DFT results

According to vdW-DF3-opt1, Ta2HfMoP4 (space group P3m1, no. 156) has a heat of formation of -0.9 eV per atom.
At the MS-B86bl level, In2B5N6P (space group R3m, no. 160) shows a heat of formation of 0.1 eV per atom.
At the r²SCAN+SOC level, LiSi2Sb3 (space group Imm2) shows a heat of formation of 0.0 eV per atom.
According to r²SCAN, ScLa (space group P-3m1, no. 164) has a heat of formation of 0.1 eV per atom.
According to SevenNet-0+D3(BJ) (machine-learned potential), SrHfO3 (space group C2/m, no. 12) has a heat of formation of -3.4 eV per atom. In experiments on SrHfO3 (monoclinic), the formation enthalpy is -1827 kJ/mol.
At the r²SCAN+rVV10 level, YCrF6 (space group Fm-3m, no. 225) shows a heat of formation of -3.8 eV per atom.
At the HSE level, SrMgCd2Zn2 (space group P-3m1, no. 164) shows a heat of formation of -0.2 eV per atom.
At the r²SCAN level, K4H2ClBr (space group P2/m, no. 10) shows a heat of formation of -1.2 eV per atom.
At the HSE level, Ag3TaS3Se (space group R3m, no. 160) shows a heat of formation of -0.6 eV per atom.
At the GGA-PBEsol level, Cu2CdSiSe2Te2 (space group Fmm2, no. 42) shows a heat of formation of -0.2 eV per atom.
According to r²SCAN+SOC, BaRuAs2 (space group R-3m) has a heat of formation of -0.7 eV per atom.
At the PET-MAD-S 1.6 (machine-learned potential) level, Mo3Rh5 (space group Amm2, no. 38) shows a heat of formation of -0.2 eV per atom.